According to GGA-PBE, the alpha-zirconium monosilicide (010) surface [Pnma, No. 62] (t_film = 7.6 Å) has a mean nearest-neighbor separation of 2.557 angstrom, a separation of the film's two opposite outermost atomic planes of 5.813 angstrom and a shortest interatomic distance of 2.407 angstrom.
According to SevenNet-l3i5 (machine-learned potential), Sc5InN6 (scandium indium nitride) [C2/m, No. 12] has a lowest zone-center optical phonon frequency (negative if imaginary) of 124.9 1/cm.
At the r²SCAN level, the ordered Na2S0.5Se0.5 (101) surface [P4/mmm, No. 123] (t_film = 15.3 Å) shows an ionization potential (IP) of 4.16 eV.
According to PW91, the (10-10) surface of TaN [P-62m] (15.1 Å film) has a density of states N(E) averaged over approximately E_F ± 0.2 eV of 0.356 states/eV per atom.
At the GGA-PBEsol level, the copper antimony disulfide (100) surface [Pmn2_1, No. 31] (t_film = 5.8 Å) shows a surface energy of 0.33 J/m².
At the GGA-PBE level, a manganese dopant on a vanadium site in TiVSi4 (titanium vanadium silicide) [Amm2, No. 38] (on 1 of 6 sublattice sites) shows a density of states N(E) averaged over approximately E_F ± 0.4 eV of 0.470 states/eV per atom, a spin polarization around the Fermi energy of -0.72 %, a total spin moment per cell of 2.599 μB and a maximum spin magnetic moment on a single atom of 1.911 μB.
At the GGA-PBE level, a neutral oxygen interstitial defect in Cd2AlNbS6 (cadmium aluminum niobium sulfide) [R3, No. 146] (30-atom host supercell) shows a largest host-atom relaxation distance of 0.380 angstrom.
At the GGA-PBE level, L12 AuPd3 [Pm-3m, No. 221] shows a direction-averaged Drude plasma frequency of 6.078 eV and an orientation-averaged ρλ product of 7.038 10⁻¹⁶ Ω m².
At the GGA-PBEsol level, a (001)-oriented surface of Mo2Re intermetallic [Fmmm, No. 69] (t_film = 6.6 Å) shows a mean nearest-neighbor separation of 2.629 angstrom, a separation of the film's two opposite outermost atomic planes of 4.244 angstrom and a shortest interatomic distance of 2.629 angstrom.
According to PW91, WMo2Si6 (tungsten molybdenum silicide) [Immm, No. 71] has a density of states N(E) averaged over approximately E_F ± 0.2 eV of 0.082 states/eV per atom.
At the GGA-PBEsol level, ordered Sc0.8In0.2N [I4/mmm, No. 139] shows a Voigt–Reuss–Hill shear modulus of 143.6 GPa, a Hill-averaged Young's modulus of 349.3 GPa, an elastic stiffness constant C11 of 416.1 GPa, an elastic stiffness constant C12 of 89.73 GPa, an elastic stiffness constant C13 of 116.5 GPa and an elastic stiffness constant C33 of 366.8 GPa.
At the GGA-PBEsol level, the ordered InP0.5As0.5 (11-20) surface [R3m, No. 160] (t_film = 8.5 Å) shows a surface energy of 0.59 J/m².